DFT results

BaO3V (Cm)
functional: r2SCAN+U
shear elastic modulus: 56.7 GPa
tensile modulus: 146 GPa
Poisson's ratio: 0.29
theoretical density: 5.88 g/cm3
hydrostatic bulk modulus: 116 GPa
universal elastic anisotropy index: 0.68